{"formula": "Sc3AsS2Se4", "sg": "Cm", "xc": "HSE06+D3(BJ)", "remark": "without LO-TO splitting", "maximum zone-center phonon frequency (no LO-TO splitting) [cm-1]": 343}
{"formula": "Ga2GeS", "sg": "I-42d", "xc": "r²SCAN", "V/N [Å^3/atom]": 22.1}